DFT results

At the PBE level, VHfN2 [P4/mmm] (remark: doubtful) shows a volume of 10 A^3/atom.